{"formula": "free-standing ZrO2 slab (parent phase: polar orthorhombic Pca21, orientation: (001), cation layers: 6)", "case": "P ∥ c, 1×2 lateral cell, 2 OH⁻ on the positive end and 2 H⁺ on the negative end, 1 Zr replaced by La and 1 O replaced by F per 53 Å² cell, dopants in cation layer 1 counted from the negative face", "xc": "r2SCAN+rVV10", "remark": "this method missed its lab check; includes a rearrangement of a face with the dopants in the middle", "energy of segregation from the slab's innermost layers (negative when energetically favourable) [eV per La]": -1.674}
{"formula": "a free-standing (-111) film of 6 cation layers cut from monoclinic (P21/c) HfO2", "case": "with 2 H2O taken up on each face, doped with 1 La for Hf and 1 interstitial H per 44 Å² cell, dopants in the second cation layer", "xc": "r2SCAN on r2SCAN+rVV10 geometries", "remark": "the same calculation in r2SCAN+rVV10 missed its lab check", "energy of segregation from the slab's innermost layers (negative when energetically favourable) [eV per La]": -0.046}